Simulation summary

melt-quenched amorphous SiC18N (2.710 g/cc)
functional: r²SCAN+rVV10
remark: a learned potential made the glass
modulus of elasticity in tension: 385 GPa
average coordination number: 3.29
average nearest-neighbor bond length: 1.510 Å
formation energy per atom (E_form): 0.534 eV per atom
p: 5.2 GPa